Computed values

Si(111) with one H on each top Si atom, etch step H(g) → H (on the site's own Si), with the surface's Si-Si (the named bond) parted, which frees SiH2(OH)2 (the first reaction of H• near the Si-Si back bond of (*Si)SiH(OH)2), cell area 1.15 nm² | rev-vdW-DF2//r²SCAN+rVV10 (remark: not checked against measurements) | E_ads before reaction (negative = bound) -0.06 eV
am-SiO2 with 4.1 F per nm² of surface, ligand transfer F* + AlCl(CH3)2 → CH3* + AlFCl(CH3), which hands CH3 to a top Si atom (originally bonded to 3 O and 1 F), cell area 1.45 nm² | r²SCAN+rVV10 (remark: not checked against measurements; one patch of a glass that a learned potential made) | E_ads before reaction (negative = bound) -0.80 eV | overall reaction energy, separated reactants to separated products -0.54 eV | energy of the adsorbed products relative to the separated reactants, before desorption -1.34 eV | energy of the desorbed gaseous product relative to its adsorbed state 0.80 eV